[ωB97M-V//ωB97X-D3(BJ)] gaseous Ta(O)Me2, name: dimethyloxotantalum: weight of Ta-centered 5d orbitals in the vertical-ionization hole orbital = 66 %, weight of Ta-centered 6s orbitals in the vertical-ionization hole orbital = 24 %, fraction of the vertically ionized orbital outside the occupied free-atom shells = 5 %, RMS radius of the vertically ionized orbital = 1.5 Å
[rev-vdW-DF2] CH3O* dissociation to HCHO* + H* on the CoAl(110) surface exposing both Al and Co (remark: not checked against measurements): ΔE of reaction with adsorbates at infinite separation = -0.16 eV